DFT results

At the r²SCAN level, an Au_{Zn} center (site 5 of 5) in monoclinic CdZn5Se4Te2 (#8) (1/15 substitution) shows a substitution energy E_sub of 2.20 eV.
According to r²SCAN, monoclinic CdHg3Ge2Te8 (#5) has a harmonic mean of the directional hole effective masses of 0.204 m₀ and an energy relative to the composition-weighted average of Hg2GeTe4 and Cd2GeTe4 in their I-42m forms of 0.608 meV atom⁻¹.
At the r²SCAN level, a Mo_{Ti} center (site 3 of 3) in trigonal Ti3W3Al2C4 (#156) (16.7% Mo doping) shows an average DOS within approximately ±0.4 eV of the Fermi level of 0.471 states/eV per atom.
At the BEEF-vdW level, Zr3Ti3Sn2 (Pm) shows a cell volume per atom of 20.5 Å³ per atom.
At the r²SCAN level, a neutral Te vacancy (4-fold site) in Hf2Sn2S5Te3 (Cm) (36-atom cell) (remark: doubtful: the average over energy may be far from the value at the Fermi level itself, and can even change the other way) shows an average DOS within approximately ±0.4 eV of the Fermi level of 0.138 states/eV per atom.
According to LDA, Pd3AuBi2Sb6 (R-3) (remark: doubtful: it includes the strain energy of another functional's geometry) has an enthalpy of formation of -0.26 eV atom⁻¹.
According to MS-PBEl, the (010) surface of orthorhombic RuCoCu2Al5 (#44) (18.5 Å thick film) has a magnetization M of 0.18 μB per atom.
According to LDA, the (10-11) surface of rhombohedral Cu2Ni3Ge2 (#166) (10.1 Å thick film) has a surface energy σ of 2.15 J m-2.